Simulation summary

[DFT-PBEsol] (101)-oriented alpha-cristobalite SiO2 with 4.9 Q3 Si-OH surface sites per nm², band of the bend of OH bonded to Hf and Si (mixed with the Si-O stretch of O bonded to Hf and Si; 2 modes per cell) at the reacting site after the step O-HfCl3* + MeNH2 → O-HfCl2(NHMe)* + HCl (earlier: HfCl4 binds at O-H and loses Cl as HCl), cell covering 1.6 square nanometres (remark: such values missed their lab check in r2SCAN+rVV10; another conformer than in r2SCAN+rVV10; the product may have lower forms): harmonic wavenumber (intensity-weighted mean) = 1000 cm-1
[LAK on r2SCAN geometries] amorphous In-Zn mixed oxide with a molar In-to-Zn ratio of 5:1, In atom (bonded to 6 O; to 5 O without the defect; 2.74 Å from the defect) at interstitial H (charge -1; as a hydroxyl; nearest metals In at 2.7 Å, In at 2.7 Å, In at 2.9 Å, In at 3.3 Å and In at 3.3 Å) (remark: such values missed their lab check, which had only other elements; a learned potential made the glass; metals trap two of the electrons, and in HSE06 such forms are almost never as stable as charge +1; includes a lasting rearrangement of the glass): quadrupole coupling C_Q of ¹¹⁵In = -270 MHz
[r2SCAN+rVV10] polar orthorhombic HfO2 (space group 29) with a cation-site Ti fraction of 12.5%, epitaxially strained to the (001) plane of the polar phase at 0% biaxial strain, in its own lowest-energy orientation, single Hf28Ti4O64 SQS: volume per cation site = 32.54 Å³, mean in-plane stress (positive if tensile) = 0.0 GPa
[r2SCAN molecular dynamics] adsorbate-free Si0.5Ge0.5(100) with p(2×2) dimer buckling, recoil ejection of Si from the surface, kick along the outward normal to the Si atom, which has 3 Si-Ge and 1 Si-Si bonds to the surface and lies 1.55 Å below the highest atom, 1.22 nm² cell at 0 K, one trajectory after a recoil of 9.686 eV: greatest force pulling the Si back = 3.80 eV/Å, rise of the Si at the greatest force = 0.80 Å, angle of its flight from the normal (as the Si comes clear) = 42 degrees, kinetic energy of its lateral motion (as the Si comes clear) = 0.40 eV, kinetic energy of the slab (as the Si comes clear) = 0.63 eV, largest displacement in the slab (as the Si comes clear) = 1.02 Å
[DFT-HSE06] wurtzite AlN (space group P63mc), Y on Al's site next to a vacancy of N, charge -1, spin 1, about Cs symmetry, nucleus: Al with 4 N at 1.86 to 1.90 Å, 5.32 Å from the atom with the most spin, mean of 2 alike (remark: the ground state is unsure): quadrupole coupling eQVzz/h of ²⁷Al = 2.29 MHz, field-gradient asymmetry η = 0.87, net spin on the atom (in its Voronoi cell) = 0.011 electrons, net s spin on the atom (in its PAW sphere) = 0.004 electrons, net p spin on the atom (in its PAW sphere) = 0.004 electrons, net d spin on the atom (in its PAW sphere) = 0.001 electrons
[transition-state theory with Eckart tunneling on PBE0-D3(BJ)//ωB97X-D3(BJ)] gas-phase reaction Al(CH3)3 + Si(OH)3(Si(OH)3) → Al(Si(OH)3)(CH3)2 + Si(OH)3(CH3), second reactant: a molecular model of an oxygen vacancy, which is an Si-Si bond; surface modeled: silica (remark: not checked against measurements; the pair has a much lower bound form, so the molecule may stay on the site instead; another of the model's groups binds in the highest saddle, which may lie too low): log10 of the rate constant in cm³ molecule⁻¹ s⁻¹ (100 °C, high-pressure limit) = -21.7, log10 of the rate constant in cm³ molecule⁻¹ s⁻¹ (200 °C, high-pressure limit) = -20.7, log10 of the rate constant in cm³ molecule⁻¹ s⁻¹ (300 °C, high-pressure limit) = -20.1, log10 of the rate constant in cm³ molecule⁻¹ s⁻¹ (400 °C, high-pressure limit) = -19.6
[RPBE on r2SCAN geometries] Mo2C (space group Pbcn, #60), vacancy-mediated migration of Cr, on the Mo site, paired with a V_Mo, axes a < c < b, rich limits from the pure elements or spontaneous vacancy formation, competing phases ignored (remark: the same calculation in r2SCAN missed its lab check; diffusion in real samples may be far faster): activation energy of diffusion with equilibrium vacancies (Mo-rich) = 4.92 eV, activation energy of diffusion with equilibrium vacancies (C-rich) = 4.65 eV
[r2SCAN-D4//ωB97X-D3(BJ)] gas-phase dissociative electron attachment e⁻ + Co(acac)(C2H4) → Co(C2H4)⁻ + acac, acac: acetylacetonato (remark: not checked against measurements; a ground state's spin is unsure): thermochemical threshold energy at 0 K = 4.26 eV
[r2SCAN+rVV10] adsorbed Pd4 cluster on the basal plane of monolayer 1T-SnS2, before reaction with the surface (remark: this method missed its lab check; rests on an intact structure that is metastable against reacting with the surface; the flat form isn't level): energy of the heaped or upright form less the flat-lying form = 1.22 eV
[DFT-HSE06] diamond (C), Mg at a substitutional site neighboring Sn at a substitutional site, charge -1, spin 1/2, about C1 symmetry, nucleus: C with 4 C at 1.45 to 1.65 Å and 1 Mg at 1.84 Å, 3.07 Å from the atom with the most spin: isotropic ¹³C hyperfine coupling a = -16.4 MHz, axial ¹³C hyperfine coupling b (A∥ = a + 2b) = 1.62 MHz, net spin on the atom (in its Voronoi cell) = 0.010 electrons, net s spin on the atom (in its PAW sphere) = -0.002 electrons, net p spin on the atom (in its PAW sphere) = -0.005 electrons
[DFT-PBEsol] antipolar orthorhombic (Pbca) Hf0.5Zr0.5O2 with Ba on 3.12% of the cation sites and compensating vacancies on 1.56% of the O sites, clamped to the polar phase's (001) plane at +3% biaxial strain, in its own lowest orientation, one quasi-random Zr16Hf15BaO63 cell (remark: not checked against measurements): shortest edge of the pseudocubic cell = 4.901 Å, middle edge of the pseudocubic cell = 5.188 Å, longest edge of the pseudocubic cell = 5.420 Å
[TASK on r2SCAN geometries] chlorine-doped rutile GeO2 (P42/mnm), 2.08% O-site substitution, 1.5×10²¹ cm⁻³, without spin-orbit coupling, periodic arrangement of neutral dopant atoms, undoped bulk r2SCAN cell dimensions (remark: not checked against measurements): shift of the valence band edge on doping (aligned at the host's cores) = -0.020 eV, spectral weight kept by the valence band edge = 96 %, share of the valence band edge on Cl = 1.9 %, shift of the conduction band edge on doping (aligned at the host's cores) = -0.060 eV, spectral weight kept by the conduction band edge = 97 %, share of the conduction band edge on Cl = 1.4 %
[PBEsol ΔSCF on r2SCAN+rVV10 geometries] (0001) surface of β-Si3N4 with NH2 and NH coverages of 6.0 and 6.0 nm⁻², C atom (in C3H12HfN3; bonded to 3 H and N) of the adsorbed product of the step N-Hf(NH2)(NEtMe)2* + NH3 → N-Hf(NH2)2(NEtMe)* + HNEtMe (earlier: Hf(NEtMe)4 binds at N-H and loses NEtMe as HNEtMe, then NH3 replaces the grafted group's NEtMe with NH2, releasing HNEtMe), surface concentration Γ = 0.67 nm⁻² (remark: not checked against measurements; the product may have lower forms): core-level C 1s binding-energy shift (relative to C bonded to 3 H and N in gaseous Hf(NEtMe)4, a mean over 4 such atoms) = -1.32 eV
[r2SCAN+rVV10] isolated Sb atom on a suspended pristine 1T-ZrS2 monolayer, at its energetically most favourable site: distance from the sheet's mid-plane = 3.85 Å, Bader charge of Sb = 0.55 e, shortest Sb-S distance = 2.42 Å
[PBE0-D3(BJ)/SMD//B3LYP-D4] cleavage of the Al–O bond by HF in water for the Al(OH)F(H2O)-OAl(OH)2(H2O) cluster model of Al2O3, explicit solvation by 3 further H2O, 1 mol dm⁻³ etchant, mechanism in which the metal first coordinates the new ligand (remark: this method missed its lab check; the metal has fewer neighbors than in many solids, so may react far more easily than its film; the metal may hold too few waters; ωB97M-V's barriers on metals are below measured ones; forms with a further bridge, which can be much lower, were left out): Gibbs energy barrier at 25 °C (largest rise from the reactants or any minimum reached first) = 47.2 kJ/mol, log10 of the Eyring rate per bond in s⁻¹ (25 °C, 1 mol/L of etchant) = 4.5
[r2SCAN on HSE06 geometries] 3C-SiC, Ir on the Si site, 3C polytype, charge 0, spin 1/2, about Cs symmetry, nucleus: C with 4 Si at 1.88 to 1.89 Å, 4.77 Å from the atom with the most spin, mean of 2 alike, the 3rd highest in isotropic coupling's size of 4 such (remark: probably depends on the cell's size; in a test radical the isotropic part was over 25% off the all-electron value): isotropic ¹³C hyperfine coupling a = 12.5 MHz, axial ¹³C hyperfine coupling b (A∥ = a + 2b) = 0.59 MHz